DFT results

formula  space group  system  theory  remark  result
tetragonal CaNiN  P4/mmm  ε_[001] = -1.6%, uniaxial  PBEsol+DMFT  -  maximum PM-phase persistent d-shell moment 0.143 μB; maximum short-time (τ = 0) d-shell moment 1.019 μB; m*/m_band 1.391
InGa2AlSb4  Ama2  -  r2SCAN  -  ΔHf -0.2 eV/atom
tetragonal Tl3NbO4  I-42m  -  LDA  without LO-TO splitting  ω_max(Γ) 798 1/cm
tetragonal Ba3Sc2Cu2O5S2  I4/mmm  +1% isotropic strain within the (110) plane  MACE-MPA-0 (machine-learned potential)  -  mean atomic volume 17 A^3/atom
tetragonal FePt3Cd2  P4/mmm  lattice fixed to that of FePt3Zn2  LDA  -  net spin moment 0.5 μB/atom
cubic TaMoNiAl  F-43m  ε_[001] = +0.75%, uniaxial  r2SCAN  -  density of states within about 0.2 eV of the Fermi energy 0.346 states/eV per atom; mean Fermi speed 2.204 10⁵ m/s; energy difference ΔE with respect to the unstrained lattice 0.523 meV per atom; uniaxial tensile stress (negative in compression) 1.582 GPa
tetragonal Li10SiP2Se12  P42mc  ε_[100] = +0.5%, uniaxial  HSE06  -  unit cell dimension c 13.25 angstrom; ρ 3.269 g/cm³; average nearest-neighbor distance 2.352 angstrom; minimum first-shell distance around P 2.190 angstrom; longest P bond length in the first coordination shell 2.218 angstrom; average transverse strain -0.162 %
trigonal Nb2WSi3C6  P3m1  ε_[1-100] = +2%, uniaxial  PBEsol  -  density of states within about 0.4 eV of the Fermi energy 0.279 states/eV per atom; energy difference ΔE with respect to the unstrained lattice 4.072 meV per atom; uniaxial tensile stress (negative in compression) 5.598 GPa
Ni5Pd  P4/mmm  -  HSE06  -  computed Eg 0.0 eV
hexagonal YbAu2  P6/mmm  -  HSE06  -  density of states within about 0.2 eV of the Fermi energy 0.232 states/eV per atom; mean Fermi speed 11.60 10⁵ m/s
tetragonal Co2RhAl  P4/mmm  -  PBEsol  -  density of states within about 0.2 eV of the Fermi energy 1.449 states/eV per atom; mean Fermi speed 1.906 10⁵ m/s; spin polarization near EF -64.23 %; maximum local spin moment 1.631 μB
monoclinic SrTi3O7  P21/m  ε_[100] = -2%, uniaxial  GW (G0W0 from HSE06)  -  computed Eg 4.7 eV
trigonal Hf2SnS3Se3  P3m1  -  HSE06  -  computed Eg 0.9 eV
orthorhombic CeFeGe2  Cmcm  -  r2SCAN  -  mean atomic volume 18 A^3/atom
monoclinic C14H8S6  P21/c  under an applied pressure of 4 GPa  PET-OMat-S+D3(BJ) (machine-learned potential)  without LO-TO splitting  ω_max(Γ) 3238 1/cm
triclinic ordered SiS1.5Se0.5  P-1  P-1-type order, 0% pairs of dissimilar atoms  rev-vdW-DF2  -  ΔHf -0.6 eV/atom